crystal, symmetry, system, functional, remark, result
"hydroxylated monoclinic HfO2(-111), with 2.3 terminal OH and 2.3 bridging OH per nm²", -, "band of the antisymmetric Hf-O stretch of O bonded to three Hf and Ru (mixed with the Hf-O stretch of O bonded to two Hf and Ru; the lower in wavenumber of 2 such; 2 modes per cell) at the reacting site after the step O-H* + RuCp2 → O-Ru(C5H5)* + CpH, 1.3 nm² cell", rev-vdW-DF2, such values missed their lab check in r2SCAN+rVV10; the product may have lower forms, ω_harm (intensity-weighted mean) 515 1/cm
CH occupying one sulfur site in suspended monolayer GaS, -, -, r²SCAN+rVV10, -, favored charge state with the Fermi energy at the gap centre -1 e
amorphous In-Ga-Zn-O (In:Ga:Zn = 10:1:1), -, "O atom (bonded to 4 In at 2.10 to 2.28 Å), defect-free, quenched sample 6", HSE06 on r²SCAN geometries, such values missed their lab check; a learned potential made the glass, ¹⁷O quadrupolar coupling constant C_Q -1.84 MHz
amorphous In-Ga-Zn-O (In:Ga:Zn = 1:3:6), -, "Zn atom (bonded to 4 O; 3.80 Å from the defect) at an O vacancy holding one H (charge -1; as H on metal; the missing O was bonded to 1 In, 1 Ga and 2 Zn; nearest metals Zn at 1.5 Å, Ga at 1.7 Å, Zn at 2.0 Å, In at 2.6 Å and Ga at 3.5 Å)", HSE06 on r²SCAN geometries, "such values missed their lab check; a learned potential made the glass; metals trap two of the electrons, and in HSE06 such forms are almost never as stable as charge +1", ⁶⁷Zn quadrupolar coupling constant C_Q 16.8 MHz
scission by HF(aq) with HCl(aq) of the Si–N bond in the Si(NHSiH3)(NH2)2-NH2 cluster model of SiN_x, -, "3 further explicit waters, etchant at 1 mol/L, its parts already together, associative path", PBE0-D3(BJ)/SMD//B3LYP-D4, this method missed its lab check, "free energy of the pre-reaction complex with respect to the isolated reactants at 25 °C -44.6 kJ mol⁻¹; activation free energy from the separated reactants to the first transition state (Si–O bond formation) at 25 °C -18.3 kJ mol⁻¹; free-energy difference at 25 °C (first intermediate, an adduct, minus separated reactants) -44.3 kJ mol⁻¹; ΔG(IM2) relative to isolated reactants (adduct, T = 25 °C) -49.9 kJ mol⁻¹; Gibbs free energy of the third intermediate (adduct) relative to the separated reactants at 25 °C -87.0 kJ mol⁻¹; relative Gibbs energy of intermediate 4 (adduct, 25 °C, separated reactants taken as zero) -91.4 kJ mol⁻¹"
HfZrO4, Pc, "Pt on Hf's site, polar orthorhombic phase, Hf and Zr in alternate (001) planes, charge -3, spin 1/2, about C1 symmetry, nucleus: Zr with 7 O at 2.07 to 2.32 Å, 3.9 Å from the atom with the most spin", DD-PBE0 on HSE06 geometries, hardly checked against measurements for such a metal; this charge is never the stable one; the isotropic part is numerically unsure by about 3 MHz; the isotropic part lacks core polarization, ⁹¹Zr isotropic hyperfine coupling constant -6.36 MHz
4H-silicon carbide, P63mc, "(C_{i} + O_{i}) complex, net spin 1 μB at charge +1 and 0 μB at charge 0", DD-r²SCAN, "such barriers missed their lab check, and real ones can be far lower", "ΔE_b for h⁺ capture (Marcus), initial charge state 0 0.63 eV"
Nb4N3, I4/mmm, "Ir_{Nb} center, the lowest of the inequivalent sites, rich limits set by the pure elements or spontaneous vacancies, ignoring other compounds", PBEsol on r²SCAN geometries, not checked against measurements, dissolution energy of Ir from bulk Ir (Nb-rich) 3.16 eV; dissolution energy of Ir from bulk Ir (N-rich) 1.13 eV